DFT (PBE) gives intermetallic Sr$_2$Sn in P$\bar{6}$2m a magnetic moment of 0.00 μ_B/atom.